With DFT (PBEsol), we obtain for the open step along [11-2] on the N-ended (111) surface of TiN (Fm-3m) (unreconstructed, one layer high) (remark: not checked against measurements; may include a rearrangement that the flat terrace's cell can't make; the unreconstructed terrace may be unstable against steps; fitted to a few narrow terraces) a step-step interaction coefficient A (energy per unit length A/w², terrace width w) of 3265 meV Å. With transition-state theory on rev-vdW-DF2 with r2SCAN+rVV10's prefactor, we obtain for an isolated Pb adatom on the bare GaN(101̄0) surface (remark: the same calculation in r2SCAN+rVV10 missed its lab check on barriers; assumes that the spin changes freely along the path) a k_hop,2 per path, second-easiest direction (T = 25 °C) of 1.1e-09 s⁻¹, a k_hop,2 per path, second-easiest direction (T = 100 °C) of 2.1e-05 s⁻¹, a k_hop,2 per path, second-easiest direction (T = 250 °C) of 1.6 s⁻¹ and a k_hop,2 per path, second-easiest direction (T = 400 °C) of 790 s⁻¹. Calculations on the aqueous cleavage of the Si-Ge bond of Si(GeH3)(OH)2-GeH3 (a cluster model of SiGe) by HF (1 further explicit water, etchant at 1 mol/L, associative path) with ωB97M-V/SMD//B3LYP-D4 (remark: this method missed its lab check; ωB97M-V's barriers for Ge and SiGe are far above those from measured etch rates) yield an electronic part (gas phase) of the Gibbs activation barrier at 25 °C of 22.8 kJ/mol, a contribution of implicit solvation to the free energy of activation at 25 °C of 1.4 kJ/mol, a contribution of the zero-point energy change to the free energy of activation at 25 °C of 7.3 kJ/mol, a thermal enthalpy contribution to the Gibbs free energy of activation at 25 °C of -2.8 kJ/mol and an entropy correction (-TΔS) to the Gibbs activation energy at 25 °C of 49.9 kJ/mol. With DD-PBE0, we obtain for a single F-for-O substitution in an amorphous oxide with cation composition In:Ga:Zn = 1:1:2 (O position, pre-defect bond distances (Å): 1.92 (Ga), 1.94 (Zn), 2.03 (Zn), 2.20 (In)) (remark: a learned potential made the glass; not checked against measurements; one site in one model) a Fermi level, counted upwards from the conduction band minimum, at which the ion takes two electrons and parts into a neutral O vacancy and a distant ion (charge +1) of 0.08 eV.